Calculations on an In atom (neighbours O at 2.07, 2.08, 2.09, 2.16 and 2.57 Å; nearest metal Zn at 3.03 Å; 3.21 Å from the defect) at interstitial H (charge +1; as a hydroxyl; nearest metals Ga at 2.3 Å, Ga at 2.5 Å, In at 3.2 Å, Ga at 3.4 Å and In at 3.5 Å) in a-InGaZnO4 (cooling rate 270 K/ps) with r2SCAN ΔSCF (remark: not checked against measurements; a learned potential made the glass; includes a lasting rearrangement of the glass; without the cell's charged background, about 0.2 eV higher per unit of positive charge) yield a core-level In 3d binding-energy shift (relative to its element's mean in the defect-free film) of 0.75 eV.